DFT results

We ran r2SCAN meta-GGA on Sr₂Hf₃N₅ (R-3m) and found that its G-modulus is 133 GPa and its Young's modulus is 322 GPa.

When SnTaN₂ (P6₃/mmc) is calculated with r2SCAN meta-GGA, the G-modulus is 100 GPa and the Young's modulus is 253 GPa.

We ran r2SCAN meta-GGA on LaYTiO₅ (P2₁/m) and found that its G-modulus is 59 GPa and its Young's modulus is 152 GPa.

When Pb11In6SnTe12I6 (P2) is calculated with r²SCAN+rVV10, the G-modulus is 16 GPa and the Young's modulus is 41 GPa.